Calculated properties

r2SCAN+rVV10 gives tetragonal PbMgAu2S4 (#82) a net magnetization of 0.00 μB per atom.
optB86b-vdW predicts that β-CuI (#164) has a net magnetization of 0.00 μB per atom.
r2SCAN meta-GGA predicts that monoclinic La2Te3Cl (#14) has a net magnetization of 0.00 μB per atom.
r2SCAN meta-GGA predicts that orthorhombic HgCdTi2O6 (#31) has a net magnetization of 0.00 μB per atom.
r2SCAN+rVV10 gives tetragonal ThTe2 (#129) a net magnetization of 0.00 μB per atom.
r2SCAN meta-GGA gives tetragonal SrGaSi (#109) a net magnetization of 0.00 μB per atom.
r2SCAN meta-GGA predicts that AgPbO2 (R-3m) has a net magnetization of 0.00 μB per atom.
r2SCAN meta-GGA predicts that hexagonal LuMgAl (#189) has a net magnetization of 0.00 μB per atom.
r2SCAN+rVV10 gives monoclinic MgHgCr2O8 (#12) a net magnetization of 0.00 μB per atom.
r2SCAN meta-GGA gives orthorhombic KBa3Bi4O12 (#25) a net magnetization of 0.00 μB per atom.
r2SCAN meta-GGA predicts that hexagonal LiLaAsH (#187) has a net magnetization of 0.00 μB per atom.
r2SCAN+rVV10 gives orthorhombic Ta2NiTe5 (#63) a net magnetization of 0.00 μB per atom.
HSE06 hybrid DFT gives rhombohedral NaLiCu2Te2 (#160) a net magnetization of 0.00 μB per atom.
r2SCAN meta-GGA predicts that Sr3B2N4 (Pm-3m) has a net magnetization of 0.00 μB per atom.
r2SCAN meta-GGA predicts that TiMoGe (P4/nmm) has a net magnetization of 0.00 μB per atom.
r2SCAN+rVV10 predicts that tetragonal KZn2Sb2 (#139) has a net magnetization of 0.00 μB per atom.